formula  space group  system  theory  result
Ca2Cr3O8  C2/m  (110) surface, 5.1 Å film  PBEsol  mean nearest-neighbour distance 1.826 Å; extent of the slab's atomic coordinates along the surface normal 5.004 Å; separation of the closest pair of atoms 1.644 Å
TaCu2Al  P4mm  (110) surface, 9.9 Å film  r²SCAN  mean nearest-neighbour distance 2.523 Å; extent of the slab's atomic coordinates along the surface normal 8.181 Å; separation of the closest pair of atoms 2.434 Å
La2Pd6Al(0001) surface  R-3m, rhombohedral  slab thickness = 11.6 Å  r²SCAN  mean nearest-neighbour distance 2.583 Å; extent of the slab's atomic coordinates along the surface normal 9.298 Å; separation of the closest pair of atoms 2.456 Å
RuPtAl4(11-20) surface  R-3m, rhombohedral  slab thickness = 8.3 Å  r²SCAN  mean nearest-neighbour distance 2.468 Å; extent of the slab's atomic coordinates along the surface normal 6.282 Å; separation of the closest pair of atoms 2.429 Å
GeAsSe  C2/m, monoclinic  atomically thin sheet, 2 layers thick  HSE06+D3  mean nearest-neighbour distance 2.400 Å; thickness excluding van der Waals radii 9.249 Å; mean interlayer spacing ⟨d⟩ 5.855 Å
CaMgAg5(100) surface  I-4m2, tetragonal  slab thickness = 10.6 Å  r²SCAN  mean nearest-neighbour distance 2.790 Å; extent of the slab's atomic coordinates along the surface normal 9.770 Å; separation of the closest pair of atoms 2.691 Å
InAlTe3  R3m  sheet, 2 layers  r2SCAN+D3(BJ)  mean nearest-neighbour distance 2.822 Å; thickness excluding van der Waals radii 16.85 Å; mean interlayer spacing ⟨d⟩ 10.06 Å
Fe5Ni6Ge(001) surface  Immm, orthorhombic  slab thickness = 5.2 Å  PBEsol  mean nearest-neighbour distance 2.447 Å; extent of the slab's atomic coordinates along the surface normal 3.708 Å; separation of the closest pair of atoms 2.422 Å
KLiS(11-20) surface  P63/mmc, hexagonal  slab thickness = 6.2 Å  HSE06  mean nearest-neighbour distance 2.526 Å; extent of the slab's atomic coordinates along the surface normal 4.464 Å; separation of the closest pair of atoms 2.206 Å
ScRu2P2(100) surface  I4/mmm, tetragonal  slab thickness = 6.0 Å  r²SCAN  mean nearest-neighbour distance 2.397 Å; extent of the slab's atomic coordinates along the surface normal 4.187 Å; separation of the closest pair of atoms 2.238 Å
YbPd2Si(010) surface  Pnma, orthorhombic  slab thickness = 3.4 Å  r²SCAN  mean nearest-neighbour distance 2.518 Å; extent of the slab's atomic coordinates along the surface normal 2.778 Å; separation of the closest pair of atoms 2.367 Å
Pd2P  Fm-3m  (110) surface, 10.0 Å film  r²SCAN  mean nearest-neighbour distance 2.412 Å; extent of the slab's atomic coordinates along the surface normal 7.912 Å; separation of the closest pair of atoms 2.372 Å
MgLa2O4(110) surface  Cmce, orthorhombic  slab thickness = 10.0 Å  HSE06  mean nearest-neighbour distance 2.132 Å; extent of the slab's atomic coordinates along the surface normal 9.519 Å; separation of the closest pair of atoms 1.970 Å
Zr3Zn4In2(001) surface  C2/m, monoclinic  slab thickness = 14.7 Å  r²SCAN  mean nearest-neighbour distance 2.668 Å; extent of the slab's atomic coordinates along the surface normal 12.70 Å; separation of the closest pair of atoms 2.455 Å
Ca2CdSb2(001) surface  Pnma, orthorhombic  slab thickness = 8.7 Å  HSE06  mean nearest-neighbour distance 2.965 Å; extent of the slab's atomic coordinates along the surface normal 6.462 Å; separation of the closest pair of atoms 2.806 Å
PtTe2  P63mc, hexagonal  atomically thin sheet, 1-layer slab  r2SCAN+D3(BJ)  mean nearest-neighbour distance 2.685 Å; thickness excluding van der Waals radii 2.811 Å; lattice constant a 3.963 Å
NiS2  P21/c, monoclinic  atomically thin sheet, 4 layers thick  r2SCAN+rVV10  mean nearest-neighbour distance 2.134 Å; thickness excluding van der Waals radii 11.74 Å; mean interlayer spacing ⟨d⟩ 3.521 Å
SrCO3  P21/m  (010) surface, 7.6 Å film  HSE06  mean nearest-neighbour distance 1.517 Å; extent of the slab's atomic coordinates along the surface normal 7.007 Å; separation of the closest pair of atoms 1.266 Å
Hf3N4  C2/m  (001) surface, 10.8 Å film  HSE06  mean nearest-neighbour distance 2.085 Å; extent of the slab's atomic coordinates along the surface normal 9.031 Å; separation of the closest pair of atoms 2.017 Å
AgCu6(010) surface  Immm, orthorhombic  slab thickness = 8.7 Å  r²SCAN  mean nearest-neighbour distance 2.504 Å; extent of the slab's atomic coordinates along the surface normal 7.202 Å; separation of the closest pair of atoms 2.460 Å
CoNi2Si6(100) surface  C2/m, monoclinic  slab thickness = 5.7 Å  r²SCAN  mean nearest-neighbour distance 2.297 Å; extent of the slab's atomic coordinates along the surface normal 3.921 Å; separation of the closest pair of atoms 2.269 Å
CuIn  -  (10-10) film, about 11 Å thick, with Al for the outermost In  PBEsol  mean nearest-neighbour distance 2.557 Å; thickness excluding van der Waals radii 8.850 Å; shortest interatomic distance between a substituted site and the remainder of the film 2.506 Å
CaCu4Zn4(101) surface  I4/m, tetragonal  slab thickness = 15.1 Å  r²SCAN  mean nearest-neighbour distance 2.473 Å; extent of the slab's atomic coordinates along the surface normal 14.07 Å; separation of the closest pair of atoms 2.343 Å
V4W3Mn  P4/mmm  (110) surface, 6.4 Å film  r²SCAN  mean nearest-neighbour distance 2.529 Å; extent of the slab's atomic coordinates along the surface normal 4.328 Å; separation of the closest pair of atoms 2.331 Å
TiSi(010) surface  Cmcm, orthorhombic  slab thickness = 14.0 Å  r²SCAN  mean nearest-neighbour distance 2.513 Å; extent of the slab's atomic coordinates along the surface normal 11.66 Å; separation of the closest pair of atoms 2.387 Å
Heusler ZrCu2In(110) surface  -  slab thickness = 4.5 Å  r²SCAN  mean nearest-neighbour distance 2.734 Å; extent of the slab's atomic coordinates along the surface normal 2.758 Å; separation of the closest pair of atoms 2.672 Å
CaMoO4(110) surface  I41/amd, tetragonal  slab thickness = 10.4 Å  HSE06  mean nearest-neighbour distance 1.849 Å; extent of the slab's atomic coordinates along the surface normal 9.813 Å; separation of the closest pair of atoms 1.747 Å
RuPt3(110) surface  P4/mmm, tetragonal  slab thickness = 7.7 Å  r²SCAN  mean nearest-neighbour distance 2.616 Å; extent of the slab's atomic coordinates along the surface normal 5.784 Å; separation of the closest pair of atoms 2.536 Å
GaNbO4  Pnc2  (010) surface, 9.3 Å film  HSE06  mean nearest-neighbour distance 1.820 Å; extent of the slab's atomic coordinates along the surface normal 10.35 Å; separation of the closest pair of atoms 1.682 Å
Rh2In3  -  (0001)-oriented slab, thickness of about 11 Å, with substitution of the outermost In by Al  PBEsol  mean nearest-neighbour distance 2.598 Å; thickness excluding van der Waals radii 8.668 Å; shortest interatomic distance between a substituted site and the remainder of the film 2.439 Å
Hf2NiC(110) surface  Cmcm, orthorhombic  slab thickness = 9.8 Å  r²SCAN  mean nearest-neighbour distance 2.272 Å; extent of the slab's atomic coordinates along the surface normal 9.248 Å; separation of the closest pair of atoms 2.086 Å
CaNiSb2  P4/nmm  (100) surface, 8.6 Å film  r²SCAN  mean nearest-neighbour distance 2.695 Å; extent of the slab's atomic coordinates along the surface normal 7.414 Å; separation of the closest pair of atoms 2.463 Å